Simulation summary

At the PBEsol+DMFT level, Cu2CrS4 in I-42m, #121 shows a calculated bandgap of 0.23 eV.
According to hybrid DFT (HSE06), Sc3ZrAs2 in P-4m2, #115 (in the unit cell of Sc3ZrSb2) has an electronic density of states near the Fermi level (within about 0.2 eV) of 0.563 states/eV per atom.
At the DFT-PBEsol level, MgZn3S2Se2 in Cmm2, #35 shows a static relative permittivity of 9.0.
According to DFT-PBEsol, Ag7Al in Fm-3m has a min. optical phonon freq. at Γ (imag. as negative) of 51.09 cm-1, an EPC constant λ of 0.217 and an electron mean free path at 300 K of 24.20 nm.
According to PET-OMAD-S (machine-learned potential), ZnIn2Te4 in I-4 has a volume of 32.7 Å³/atom.
At the WC level, Pb3Ge5 in Amm2, #38 (+2.25% biaxial (010) strain at constant perpendicular cell length) shows an electronic density of states near the Fermi level (within about 0.2 eV) of 0.241 states/eV per atom.
At the hybrid DFT (HSE06) level, HgMn4S2Te3 in R3m, #160 (remark: not the ground state) shows a net magnetic moment μ of 2.00 Bohr magnetons per atom.
At the BEEF-vdW level, YPtPdIn in F-43m, #216 shows a volume of 20.0 Å³/atom.
According to DFT (r2SCAN), ordered CdS0.5Se0.5 in R3m, #160 has a min. optical phonon freq. at Γ (imag. as negative) of 37.20 cm-1, a lattice thermal conductivity (κxx + κyy + κzz)/3 at 300 K of 9.214 W/m·K, a κ_lat ⊥ c at 300 K of 8.827 W/m·K, a lattice thermal conductivity κL along c at 300 K of 9.986 W/m·K and an isotopically pure lattice thermal conductivity κ_pure at 300 K, averaged over x, y and z of 9.505 W/m·K.
According to optB88-vdW, W2Mo2Se5Te3 in P3m1, #156 (remark: doubtful: it includes the strain energy of another functional's geometry) has an E_f of -0.39 eV/atom.
According to DFT (r2SCAN), Mg2Pb3S5 in R-3m (+2% uniaxial strain along [1-100]) has a min. optical phonon freq. at Γ (imag. as negative) of 35.45 cm-1.
At the DFT-PBEsol level, MnFePt2Ni4 in C222, #21 shows a volume of 12.0 Å³/atom.